formula	space group	system	method	remark	result
β-Si3N4	P63/m	vacancy of Si, net spin 1 μB at charge -3 and 0 μB at charge -4	DD-r2SCAN	an unsure charge correction	mass-weighted displacement ΔQ between the charge states (-3/-4) 1.19 amu^½ Å; largest displacement of an atom between the charge states (-3/-4) 0.14 Å
low quartz (SiO2)	-	Ir at the Si position, total magnetic moment 2 μB for q = -3 and 1 μB for q = -4	hybrid DFT (HSE06)	the spin is unsure; an unsure charge correction	mass-weighted displacement ΔQ between the charge states (-3/-4) 2.41 amu^½ Å; largest displacement of an atom between the charge states (-3/-4) 0.17 Å
4H-SiC	P6_3mc, hexagonal	vanadium at the Si position, at the k site of Si, total magnetic moment 0 μ_B for q = +1 and 1 μ_B for q = 0	DD-r2SCAN	-	mass-weighted displacement ΔQ between the charge states (+1/0) 0.60 amu^½ Å; largest displacement of an atom between the charge states (+1/0) 0.06 Å
monoclinic HfO2	P2_1/c, monoclinic	defect pair of an interstitial H atom and Sr at the Hf position, total magnetic moment 1 μB for q = -2 and 0 μB for q = -3	hybrid DFT (HSE06)	one charge is never the lowest (negative U); the pair isn't bound at some charges	mass-weighted displacement ΔQ between the charge states (-2/-3) 4.96 amu^½ Å; largest displacement of an atom between the charge states (-2/-3) 0.67 Å
Si	-	interstitial As atom, total magnetic moment 0 μB for q = +3 and 1 μB for q = +2	hybrid DFT (HSE06)	the same atoms are lower as another defect; it has rearranged away from the named sites; one charge is never the lowest (negative U)	mass-weighted displacement ΔQ between the charge states (+3/+2) 6.45 amu^½ Å; largest displacement of an atom between the charge states (+3/+2) 0.77 Å
wurtzite GaN	P63mc	Na on Ga's site, net spin 2 μB at charge 0 and 1 μB at charge -1	HISS	-	mass-weighted displacement ΔQ between the charge states (0/-1) 1.83 amu^½ Å; largest displacement of an atom between the charge states (0/-1) 0.12 Å